Computed values

* Mo3NbS2Se6 (P-6m2): DFT-r2SCAN DOS within ~0.4 eV of E_F 0.190 states/eV per atom
* Ge2Nb (P3_212), point defect Cd_Ge, sublattice concentration 1/18: DFT-r2SCAN DOS within ~0.4 eV of E_F 0.326 states/eV per atom